Task: estimate the r2SCAN result for B4P2AsSb in P-4m2.
Answer: minimum optical phonon frequency ω_min at the Γ point (imaginary modes negative) 131.9 1/cm, orientation-averaged phonon thermal conductivity at 300 K 201.0 W/(m·K), in-plane (⊥ c) lattice thermal conductivity at 300 K 246.9 W/(m·K), phonon thermal conductivity along the c-axis at 300 K 109.3 W/(m·K) and Tr(κL)/3 at 300 K with zero isotopic mass variance 244.1 W/(m·K)

Q: What does HSE06 give for Mg2Zn3SSe4 in R3m (biaxially strained by +1.6% in the (10-10) plane)?
A: The minimum optical phonon frequency ω_min at the Γ point (imaginary modes negative) is 37.34 1/cm.

Task: estimate the r2SCAN result for CaZr2Ir2 in I4/mmm (+1.5% biaxial strain in the (001) plane).
Answer: minimum optical phonon frequency ω_min at the Γ point (imaginary modes negative) 97.70 1/cm

Q: What does HSE06 give for CrNi2Ag in P4/mmm (external pressure of 10 GPa)?
A: The minimum optical phonon frequency ω_min at the Γ point (imaginary modes negative) is 112.6 1/cm.

Q: What does HSE06 give for ScNi5 in F-43m (biaxially strained by +0.8% in the (111) plane)?
A: The minimum optical phonon frequency ω_min at the Γ point (imaginary modes negative) is 113.5 1/cm.

Q: What does r2SCAN give for CsKLa2O4 in P-6m2?
A: The minimum optical phonon frequency ω_min at the Γ point (imaginary modes negative) is 36.49 1/cm, the orientation-averaged phonon thermal conductivity at 300 K is 4.134 W/(m·K), the in-plane (⊥ c) lattice thermal conductivity at 300 K is 5.157 W/(m·K), the phonon thermal conductivity along the c-axis at 300 K is 2.087 W/(m·K) and the Tr(κL)/3 at 300 K with zero isotopic mass variance is 4.141 W/(m·K).

Task: estimate the PET-MAD-S 1.6+D3(BJ) (machine-learned potential) result for ScInN2 in R3m.
Answer: minimum optical phonon frequency ω_min at the Γ point (imaginary modes negative) 105.5 1/cm

Q: What does HSE06 give for RhNi2Zn3 in P4/mmm?
A: The minimum optical phonon frequency ω_min at the Γ point (imaginary modes negative) is 113.5 1/cm.

Task: estimate the r2SCAN result for Li5InF8 in I-4m2.
Answer: minimum optical phonon frequency ω_min at the Γ point (imaginary modes negative) 75.64 1/cm

Q: What does PBEsol give for Cu2TiAs2 in P-3m1?
A: The minimum optical phonon frequency ω_min at the Γ point (imaginary modes negative) is 94.61 1/cm.

Q: What does HSE06 give for CaCo2O6 in P-31m (remark: doubtful: the result may have an error that comes from the set-up or the analysis)?
A: The minimum optical phonon frequency ω_min at the Γ point (imaginary modes negative) is -1332 1/cm.

Task: estimate the PET-OMat-S (machine-learned potential) result for ZrNiAs in P63/mmc.
Answer: minimum optical phonon frequency ω_min at the Γ point (imaginary modes negative) 95.64 1/cm